Simulation summary

compound  symmetry  system  functional  calculated E_gap [eV]  observed
SnPtS₂TeSe  C2/m, no. 12  +1.2% axial strain in the [010] direction  DFT-LDA  0.3  -
Hg3CdSe4  R3m  on the lattice of Hg3ZnSe4  GGA-PBEsol  0.0  -
W₄CuAl₃  P3m1, no. 156  -  HSE06 hybrid DFT  0.0  -
chalcopyrite MgSiN2  I-42d  +4.5% uniaxial strain along [110]  PBEsol0  5.5  unstrained MgSiN2 (Pna21): band gap 5.6 eV (X-ray emission and absorption)
Ca₃AlGa₂Si₂NbO₁₄  C2, no. 5  -  r2SCAN+D3(BJ)-ATM  4.3  -
Zr2Pt2GeSi  R3m  -  B3PW91  2.1  -
K₂MgSnS₄  I4̄2m, no. 121  in the unit cell of K₂MgGeS₄  r2SCAN+D3(BJ)-ATM  3.3  -
ZrFeRhGa  F4̄3m, no. 216  at p = 12 GPa  HSE06 hybrid DFT  0.9  -